compound  symmetry  theory  result
Na2BiNpO6  P2_1/c  DFT (r2SCAN)  calculated direct gap E_g^dir 0.50 eV; calculated E_g (with SOC) 0.36 eV
C9H7Cl2NO  P-1  hybrid DFT (HSE06)  calculated direct gap E_g^dir 2.78 eV; calculated E_g (with SOC) 2.70 eV
NbVCo2Ge2  Pm  hybrid DFT (HSE06)  calculated direct gap E_g^dir 1.65 eV; calculated E_g (with SOC) 1.51 eV
NaMnNpBr6  P-31c  hybrid DFT (HSE06)  calculated direct gap E_g^dir 3.80 eV
Cs3CeAc2O6  C2/m  hybrid DFT (HSE06)  calculated direct gap E_g^dir 1.71 eV
C15H11ClO  P-1  hybrid DFT (HSE06)  calculated direct gap E_g^dir 3.01 eV; calculated E_g (with SOC) 3.01 eV
kurnakovite (MgB3O3(OH)5·5H2O)  -  hybrid DFT (HSE06)  calculated direct gap E_g^dir 7.24 eV; calculated E_g (with SOC) 7.10 eV
Rb3Co2F9  C2  hybrid DFT (HSE06)  calculated direct gap E_g^dir 4.07 eV